- aqueous [Hf(C6H5O2)(OH)(H2O)5]²⁺, dodecahedral, singlet, ligand bound by 1 phenolic O and 1 phenolic OH, protonated at coordinated phenolic O; ligand, in any protonation state: catecholate: ωB97M-V/SMD//B3LYP-D4 with no outer waters Wiberg bond order from Hf to the ligand's phenolic O 0.68, Wiberg bond order from Hf to the ligand's phenolic OH 0.32, Wiberg bond index (WBI) between Hf and the hydroxo ligand 0.86, minimum Hf–water Wiberg bond order 0.30, maximum hafnium–water bond order (Wiberg) 0.36